Simulation summary

r²SCAN molecular dynamics run on GaN (space group P63mc), recoiling N atom, wurtzite structure, bonded to 4 Ga, 192-atom cell at 0 K, kicked about 3° off the line of one of its bonds, away from that neighbour, 68° from pointing at a bonded neighbour, 107° from the c axis, on a line that passes 1.4 Å from the N atom 4.3 Å ahead (remark: not checked against measurements; from the kinematics of one head-on collision with a free atom) finished: minimum hydrogen ion kinetic energy to reach the recoil threshold for any stable defect = 65.5 eV, minimum helium ion kinetic energy to reach the recoil threshold for any stable defect = 23.7 eV, minimum boron ion kinetic energy to reach the recoil threshold for any stable defect = 16.7 eV, minimum fluorine ion kinetic energy to reach the recoil threshold for any stable defect = 16.8 eV, minimum argon ion kinetic energy to reach the recoil threshold for any stable defect = 21.3 eV, minimum arsenic ion kinetic energy to reach the recoil threshold for any stable defect = 30.9 eV
transition-state theory on PBEsol with r²SCAN+rVV10's prefactor run on single Cu adatom at an A step (with a square microfacet) of Au(111) (remark: the same calculation in r2SCAN+rVV10 missed its lab check on barriers) finished: Γ_hop per path on the terrace at 25 °C = 1.8e+10 s⁻¹, Γ_hop per path on the terrace at 100 °C = 4.9e+10 s⁻¹
a mean-field microkinetic model on rev-vdW-DF2 (worse than guessing on published processes) run on thermal HfSi ALD on Si-terminated HfSi(210) (b < c < a) using a HfCl4/SiH3CH3 pulse sequence, doses: 10 Pa for 2 s then 100 Pa for 10 s, with 5 s purges (remark: this model missed its lab check; saturation is unsure, as dense layers rebuild the surface; no growth of HfSi, with solid C favoured; that may be false, as this functional puts deposition too far uphill) finished: net Hf deposition per ALD cycle at 400 °C = 0.00 atoms/nm², net Si deposition per ALD cycle at 400 °C = 0.00 atoms/nm²
r²SCAN ΔSCF on r²SCAN+rVV10 geometries run on silanol-terminated SiO2 (α-cristobalite, (101) face) with 4.9 single ≡Si–OH sites per nm², C atom (in C3H10HfNO2; bonded to 3 H and N) of the adsorbed product of the step O-Hf(NEtMe)2(OH)* + H2O → O-Hf(NEtMe)(OH)2* + HNEtMe (earlier: Hf(NEtMe)4 binds at O-H and loses NEtMe as HNEtMe, then H2O replaces the grafted group's NEtMe with OH, releasing HNEtMe), coverage 0.61 per nm² (remark: not checked against measurements; the product may have lower forms) finished: C 1s binding-energy shift relative to gas-phase Hf(NEtMe)4 (C bonded to 3 H and N), averaged over 4 atoms of this kind = 0.46 eV, initial-state part of the C 1s shift relative to C bonded to 3 H and N in gaseous Hf(NEtMe)4, a mean over 4 such atoms = 0.78 eV, screening contribution to the C 1s CLS relative to gas-phase TEMAHf (C bonded to 3 H and N, averaged over 4 such atoms) = -0.32 eV